DFT (r2SCAN) gives ZrTaCa$_{2}$O$_{6}$ (R3) a lattice constant a of 5.636 Å, a lattice constant c of 14.00 Å, a density of 5.801 g/cm³ and a mean distance to the nearest neighbour of 2.091 Å.
DFT (r2SCAN) predicts that CuLi$_{2}$SbS$_{4}$ (Pc) has a lattice constant a of 6.373 Å, a lattice constant b of 6.694 Å, a lattice constant c of 10.10 Å, a density of 3.240 g/cm³, a mean distance to the nearest neighbour of 2.335 Å and a β of the conventional cell of 128.9 °.
DFT (r2SCAN) gives WTaO$_{5}$ (C2/c) a lattice constant a of 8.376 Å, a lattice constant b of 6.363 Å, a lattice constant c of 6.947 Å, a density of 8.733 g/cm³, a mean distance to the nearest neighbour of 1.922 Å and a β of the conventional cell of 114.0 °.
DFT (PBEsol) gives Ni$_{3}$Co$_{3}$GeSi$_{5}$ (Pmm2) a lattice constant a of 2.864 Å, a lattice constant b of 3.348 Å, a lattice constant c of 14.20 Å, a density of 6.905 g/cm³, a mean distance to the nearest neighbour of 2.329 Å and a shortest distance from Ge to its first shell of neighbours of 2.353 Å.